* gas-phase reaction InH2(NH2) → InH + NH3: CCSD(T)//PBE0-D3(BJ) (remark: not checked against measurements) reaction enthalpy at 298 K 13.0 kJ/mol
* monoclinic hafnium dioxide (P21/c, No. 14), oxygen divacancy, ground-state structure at each charge state q: HSE06 (remark: the supercell may bias an open shell's anisotropy; not checked against measurements) lowest principal value of the elastic dipole (positive if it expands the crystal) (charge +1, Fermi level at the valence band top) -5.2 eV, middle principal value of the elastic dipole (positive if it expands the crystal) (charge +1, Fermi level at the valence band top) -4.0 eV, highest principal value of the elastic dipole (positive if it expands the crystal) (charge +1, Fermi level at the valence band top) -0.2 eV